{"compound": "hexagonal Mg6PtGa2", "space_group": "P-62m", "method": "rev-vdW-DF2", "remark": "doubtful: it includes the strain energy of another functional's geometry", "E_f [eV/atom]": -0.3}
{"compound": "monoclinic AuBiOSe", "space_group": "P2_1", "system": "Te substitutional on Se (site 1 of 2), 1 in every 8 substituted", "method": "LDA", "calculated max. energy gap near E_F [eV]": 0.521, "calculated E_LUMO − E_HOMO [eV]": 0.521}
{"compound": "tetragonal InGa2Te4", "space_group": "I-4", "system": "neutral Ga-site vacancy, supercell of 35 atoms", "method": "HSE", "density of states N(E) averaged over approximately E_F ± 0.4 eV [states/eV per atom]": 0.245}
{"compound": "(11-20)-oriented trigonal Li2UN2 surface", "space_group": "P-3m1", "system": "5.2 Å slab", "method": "PBEsol+SOC", "remark": "doubtful", "specific surface energy [J m-2]": 1.4}